Calculated properties

## FeNiTe2 (P-3m1)
SevenNet-0 (machine-learned potential) results
average volume per atom: 18 Å3/atom

## Cs2ClBr (P4mm, no. 99)
PET-OMAD-S (machine-learned potential) results
lowest zone-centre optic mode frequency (negative when imaginary): 15.95 1/cm

## BiVS4 (P2/m), +3% biaxial strain in the (100) plane
LDA results
magnetization M: 0.0 Bohr magnetons per atom

## SnSiO4 (Cc)
r²SCAN results
remark: doubtful
harmonic mean of the directional hole effective masses: 5.385 mₑ

## rhombohedral TaBiBa2O6, ε_biax = -1.5% in the (10-10) plane
CHGNet 0.3.0 (machine-learned potential) results
elastic strain energy: 2.020 meV atom⁻¹
mean in-plane stress σ∥ (positive = tensile): -1.789 GPa

## CuCoLa2Sb4 (P-4m2, no. 115)
WC results
magnetization M: 0.1 Bohr magnetons per atom

## Cd2SrS3 (Cmmm, no. 65)
optB88-vdW results
electronic DOS in a window of about ±0.2 eV centered on the Fermi energy: 0.143 states/eV per atom

## Ba2FeNbO6 (barium ferroniobate) (P4/mmm, no. 123)
LDA results
remark: not the ground state
electronic DOS in a window of about ±0.2 eV centered on the Fermi energy: 0.268 states/eV per atom
near-EF spin polarization: -39.96 %
maximum spin magnetic moment on a single atom: 3.068 μ_B

## AlNi2Ag (P3m1, no. 156), ε_biax = -3.6% in the (10-10) plane
EAM (force field) results
elastic strain energy: 19.58 meV atom⁻¹
mean in-plane stress σ∥ (positive = tensile): -6.255 GPa

## CdAu2Pt2Ge (P-6m2, no. 187), cell parameters taken from Ni2Au2CdGe
GGA-PBEsol results
electronic DOS in a window of about ±0.2 eV centered on the Fermi energy: 0.415 states/eV per atom

## SnHfS3Se (P3m1, no. 156), -1.2% axial strain in the [1-100] direction
HSE results
calculated VBM–CBM gap: 1.1 eV

## NiPtCoMn (Pmm2, no. 25)
TPSS results
calculated VBM–CBM gap: 0.0 eV